Simulation summary

Within PBEsol, titanium manganese antimonide (TiMnSb) in No. 129 is found to have an electronic DOS in a window of about ±0.2 eV centered on the Fermi energy of 0.582 states/eV per atom.
Within rMS-RPBEl, the (110) intermetallic Ca5Mg surface in No. 123 (8.4 Å film) is found to have an electronic DOS in a window of about ±0.2 eV centered on the Fermi energy of 0.988 states/eV per atom.
Within r²SCAN+SOC, the (100) face of calcium zinc platinum germanide (CaZnPtGe2) in No. 119 (6.2 Å film) (remark: doubtful) is found to have an electronic DOS in a window of about ±0.2 eV centered on the Fermi energy of 0.391 states/eV per atom.
Within LDA, SnHgS2 in P-1 is found to have an electronic DOS in a window of about ±0.2 eV centered on the Fermi energy of 0.379 states/eV per atom.